Calculated properties

ZrSn3S8 (P2/m), nanosheet, 2 layers
functional: r2SCAN+D3(BJ)
theoretical minimum vertical band gap: 1.467 eV

rutile (TiO2), (100)-oriented surface, 6.9 Å film
functional: PBE+U
theoretical minimum vertical band gap: 2.647 eV
experiment: bulk TiO2 (rutile, P42/mnm): smallest direct gap = 3.2 eV

SrCaPBr (P4/mmm), (110)-oriented surface, 12.3 Å film
functional: GGA-PBEsol
theoretical minimum vertical band gap: 0.442 eV

LaYO3 (P3m1)
functional: HSE06@PBE
theoretical minimum vertical band gap: 6.224 eV